DFT results

Q: What does r2SCAN give for NiFe4Ta [F-43m, cubic]?
A: The Ta 5d PDOS per atom integrated over occupied states is 4.1, the Ta 5d-band center vs. EF (occupied states) is -2.84 eV, the Fe 3d PDOS per atom integrated over occupied states is 6.8, the Fe 3d-band center vs. EF (occupied states) is -2.68 eV, the Ni 3d PDOS per atom integrated over occupied states is 8.8 and the Ni 3d-band center vs. EF (occupied states) is -2.18 eV.

Q: What does r2SCAN give for Ga3AuLa2 [Fmmm, orthorhombic]?
A: The La 5d PDOS per atom integrated over occupied states is 2.0, the La 5d-band center vs. EF (occupied states) is -2.09 eV, the La 4f PDOS per atom integrated over occupied states is 0.1, the La 4f-band center vs. EF (occupied states) is -1.55 eV, the Au 5d PDOS per atom integrated over occupied states is 9.5 and the Au 5d-band center vs. EF (occupied states) is -4.94 eV.

Q: What does r²SCAN+U give for NiBiSr2O6 [I4/m, tetragonal]?
A: The O 2p PDOS per atom integrated over occupied states is 5.1 and the occupied O 2p band center relative to the valence band maximum is -2.32 eV.

Q: What does r2SCAN give for Ir2AcBa3O9 [P63/mmc, hexagonal]?
A: The Ba 5p PDOS per atom integrated over occupied states is 5.9, the Ba 5p-band center vs. EF (occupied states) is -12.40 eV, the Ac 6d PDOS per atom integrated over occupied states is 1.3, the Ac 6d-band center vs. EF (occupied states) is -3.40 eV, the Ac 5f PDOS per atom integrated over occupied states is 0.6 and the Ac 5f-band center vs. EF (occupied states) is -2.79 eV.

Q: What does r2SCAN give for CrNiTe3 [R-3, rhombohedral]?
A: The Te 5p PDOS per atom integrated over occupied states is 4.4 and the Te 5p-band center vs. EF (occupied states) is -3.21 eV.

Q: What does r2SCAN give for HfMgSc6 [P4/mmm, tetragonal]?
A: The Sc 3d PDOS per atom integrated over occupied states is 1.9, the Sc 3d-band center vs. EF (occupied states) is -0.90 eV, the Hf 5d PDOS per atom integrated over occupied states is 3.3 and the Hf 5d-band center vs. EF (occupied states) is -0.94 eV.

Q: What does r²SCAN+rVV10 give for C16H17N [P21, monoclinic]?
A: The C 2p PDOS per atom integrated over occupied states is 2.9, the occupied C 2p band center relative to the valence band maximum is -4.42 eV, the H 1s PDOS per atom integrated over occupied states is 0.7, the occupied H 1s band center relative to the valence band maximum is -5.47 eV, the N 2p PDOS per atom integrated over occupied states is 3.5 and the occupied N 2p band center relative to the valence band maximum is -3.36 eV.

Task: estimate the r²SCAN+U result for Li4Fe3Nb2V3O16 [P1].
Answer: O 2p PDOS per atom integrated over occupied states 5.1 and occupied O 2p band center relative to the valence band maximum -4.29 eV

Q: What does r2SCAN give for RuNdGe [P4/nmm, tetragonal]?
A: The Nd 5d PDOS per atom integrated over occupied states is 2.2, the Nd 5d-band center vs. EF (occupied states) is -2.07 eV, the Ru 4d PDOS per atom integrated over occupied states is 7.4, the Ru 4d-band center vs. EF (occupied states) is -2.26 eV, the Ge 4s PDOS per atom integrated over occupied states is 1.3 and the Ge 4s-band center vs. EF (occupied states) is -9.06 eV.

Task: estimate the r2SCAN result for PdSr6Ba2 [Fm-3m, cubic].
Answer: Ba 5p PDOS per atom integrated over occupied states 6.0, Ba 5p-band center vs. EF (occupied states) -14.81 eV, Pd 4d PDOS per atom integrated over occupied states 9.7 and Pd 4d-band center vs. EF (occupied states) -3.05 eV

Task: estimate the r2SCAN result for BiCo2Zr5 [I4/mcm, tetragonal].
Answer: Zr 4d PDOS per atom integrated over occupied states 3.1, Zr 4d-band center vs. EF (occupied states) -1.84 eV, Co 3d PDOS per atom integrated over occupied states 7.8, Co 3d-band center vs. EF (occupied states) -2.03 eV, Bi 6s PDOS per atom integrated over occupied states 1.6 and Bi 6s-band center vs. EF (occupied states) -11.73 eV

Q: What does r2SCAN give for TiLaPO [P4/nmm, tetragonal]?
A: The La 5d PDOS per atom integrated over occupied states is 1.4, the La 5d-band center vs. EF (occupied states) is -4.44 eV, the La 4f PDOS per atom integrated over occupied states is 0.2, the La 4f-band center vs. EF (occupied states) is -3.84 eV, the Ti 3d PDOS per atom integrated over occupied states is 2.9 and the Ti 3d-band center vs. EF (occupied states) is -1.86 eV.

Task: estimate the r2SCAN result for BiCdF6 [P-31c].
Answer: F 2p PDOS per atom integrated over occupied states 5.6 and occupied F 2p band center relative to the valence band maximum -3.59 eV

Q: What does r2SCAN give for Mn2Nb9Ge8 [Pnma, orthorhombic]?
A: The Nb 4d PDOS per atom integrated over occupied states is 4.3, the Nb 4d-band center vs. EF (occupied states) is -2.52 eV, the Mn 3d PDOS per atom integrated over occupied states is 5.7, the Mn 3d-band center vs. EF (occupied states) is -2.78 eV, the Ge 4s PDOS per atom integrated over occupied states is 1.3 and the Ge 4s-band center vs. EF (occupied states) is -9.41 eV.

Task: estimate the r²SCAN+rVV10 result for SbOF [Pbca].
Answer: F 2p PDOS per atom integrated over occupied states 5.6 and occupied F 2p band center relative to the valence band maximum -3.84 eV

Task: estimate the r2SCAN result for TiLa4N5 [I4, tetragonal].
Answer: La 5d PDOS per atom integrated over occupied states 1.5, La 5d-band center vs. EF (occupied states) -2.98 eV, La 4f PDOS per atom integrated over occupied states 0.2, La 4f-band center vs. EF (occupied states) -2.52 eV, Ti 3d PDOS per atom integrated over occupied states 2.2 and Ti 3d-band center vs. EF (occupied states) -3.27 eV

Task: estimate the r²SCAN+rVV10 result for SbPO2Cl6 [P21/c].
Answer: Sb 5s PDOS per atom integrated over occupied states 1.1, occupied Sb 5s band center relative to the valence band maximum -10.16 eV, Sb 5p PDOS per atom integrated over occupied states 1.3, occupied Sb 5p band center relative to the valence band maximum -4.40 eV, P 3p PDOS per atom integrated over occupied states 1.3 and occupied P 3p band center relative to the valence band maximum -5.61 eV

Task: estimate the r²SCAN+rVV10 result for Sr6AsP2N [P21/c, monoclinic].
Answer: As 4s PDOS per atom integrated over occupied states 1.8, occupied As 4s band center relative to the valence band maximum -8.91 eV, As 4p PDOS per atom integrated over occupied states 4.9, occupied As 4p band center relative to the valence band maximum -0.75 eV, P 3p PDOS per atom integrated over occupied states 4.9 and occupied P 3p band center relative to the valence band maximum -1.07 eV

Task: estimate the r²SCAN+rVV10 result for BaRuAs [P4/nmm].
Answer: Ba 5p PDOS per atom integrated over occupied states 6.0, Ba 5p-band center vs. EF (occupied states) -14.12 eV, Ru 4d PDOS per atom integrated over occupied states 7.6, Ru 4d-band center vs. EF (occupied states) -2.38 eV, As 4s PDOS per atom integrated over occupied states 1.6 and As 4s-band center vs. EF (occupied states) -11.61 eV

Task: estimate the r2SCAN result for Ga3Pt2RhSc3 [P-62m, hexagonal].
Answer: Sc 3d PDOS per atom integrated over occupied states 1.8, Sc 3d-band center vs. EF (occupied states) -2.49 eV, Rh 4d PDOS per atom integrated over occupied states 8.4, Rh 4d-band center vs. EF (occupied states) -2.68 eV, Pt 5d PDOS per atom integrated over occupied states 9.0 and Pt 5d-band center vs. EF (occupied states) -3.81 eV

Q: What does r2SCAN give for BaB2S4 [Cc, monoclinic]?
A: The Ba 5p PDOS per atom integrated over occupied states is 6.0, the occupied Ba 5p band center relative to the valence band maximum is -12.07 eV, the B 2p PDOS per atom integrated over occupied states is 2.3, the S 3p PDOS per atom integrated over occupied states is 4.6 and the occupied S 3p band center relative to the valence band maximum is -2.31 eV.

Task: estimate the r²SCAN+rVV10 result for Pd2Te3 [R-3c].
Answer: Pd 4d PDOS per atom integrated over occupied states 9.2, Pd 4d-band center vs. EF (occupied states) -3.67 eV, Te 5s PDOS per atom integrated over occupied states 1.9, Te 5s-band center vs. EF (occupied states) -11.69 eV, Te 5p PDOS per atom integrated over occupied states 4.1 and Te 5p-band center vs. EF (occupied states) -3.43 eV

Q: What does r²SCAN+rVV10 give for Sn2La6SbSe3 [C2/m, monoclinic]?
A: The Se 4p PDOS per atom integrated over occupied states is 4.6 and the Se 4p-band center vs. EF (occupied states) is -3.98 eV.

Q: What does r2SCAN give for Cu5Ca4O10 [Cmme, orthorhombic]?
A: The Cu 3d PDOS per atom integrated over occupied states is 9.1, the occupied Cu 3d band center relative to the valence band maximum is -3.19 eV, the O 2p PDOS per atom integrated over occupied states is 5.2 and the occupied O 2p band center relative to the valence band maximum is -3.47 eV.